Simulation summary

With r2SCAN+SOC, we obtain for TiRh3 [Pm-3m] an electronic DOS in a window of about ±0.4 eV centered on the Fermi energy of 0.857 states/eV per atom.
Calculations on the neutral Hf$_{\mathrm{i}}$ defect in VHf$_3$TaS$_{10}$ [P3m1] (45-atom cell) with DFT (LDA) yield an electronic DOS in a window of about ±0.4 eV centered on the Fermi energy of 0.438 states/eV per atom, a spin polarization near E$_F$ of 29.30 % and a maximum spin magnetic moment on a single atom of 1.218 μB.
With DFT (r2SCAN), we obtain for the neutral V$_{\mathrm{C}}$ defect in Hf$_3$AlC$_2$ MAX phase (36-atom cell) an electronic DOS in a window of about ±0.4 eV centered on the Fermi energy of 0.298 states/eV per atom.
Calculations on the neutral Pt$_{\mathrm{Ag}}$ defect (next to 5 Ag and 7 Pt) in Pt$_7$Ag$_5$ [Pmm2] (36-atom cell) with r2SCAN+SOC yield an electronic DOS in a window of about ±0.4 eV centered on the Fermi energy of 0.732 states/eV per atom.
Calculations on Ca$_8$BiSb$_5$ [I$\bar{4}$] with hybrid DFT (HSE06) yield an electronic DOS in a window of about ±0.4 eV centered on the Fermi energy of 0.515 states/eV per atom.
Calculations on Sn substituting for Po in TiPo [P63/mmc] (1 in 18) with SOGGA (remark: doubtful: the cells may differ in a second way, such as a distortion that only some of them made, so their differences needn't come from the stated change) yield an electronic DOS in a window of about ±0.4 eV centered on the Fermi energy of 1.136 states/eV per atom.
With GFN1-xTB (tight binding), we obtain for the In$_{\mathrm{Ge}}$ defect (site 2 of 2) in Ge$_2$Si$_3$C$_3$ [Pm] (1 in 8) an electronic DOS in a window of about ±0.4 eV centered on the Fermi energy of 0.135 states/eV per atom.
Calculations on NiPd3Si4 [I4mm] with DFT-PBEsol yield an electronic DOS in a window of about ±0.4 eV centered on the Fermi energy of 0.279 states/eV per atom, a highest Γ-point phonon frequency of the simulation cell of 372.4 cm⁻¹ and a NiSi–PdSi mixing energy (Pmmn endmembers as reference) of 30.04 meV atom⁻¹.